{"compound": "Gd2O2Te", "space_group": "I4/mmm", "method": "r2SCAN", "Neel temperature [K]": 6.8, "T_ord (mean field) [K]": 15, "Curie-Weiss temperature θCW [K]": -29, "bandwidth of spin-wave excitations [meV]": 1.9, "spin-wave velocity vsw (maximum) [km s⁻¹]": 0.77}
{"compound": "Pt4Ba2Ge3Sb", "space_group": "#115", "method": "r2SCAN", "wavelength of the reflectance dip [nm]": 660, "reflectance at the dip [%]": 56}
{"compound": "Ca3Pt2P4", "space_group": "C2/m", "method": "r2SCAN", "unscreened free-carrier plasma energy ħω_p [eV]": 3.75, "minimum unscreened plasma energy over polarizations [eV]": 1.82, "lowest plasmon excitation energy [eV]": 16.14, "solar-weighted absorptance of an optically thick sample [%]": 58, "visible light transmission (VLT) through a 10 nm film [%]": 37, "width of the hyperbolic frequency range [eV]": 0.77}
{"compound": "SnPdSe4", "space_group": "#10", "method": "r²SCAN+rVV10", "reflectance at 450 nm [%]": 46, "reflectance at 550 nm [%]": 52, "reflectance at 633 nm [%]": 54, "reflectance at 650 nm [%]": 54}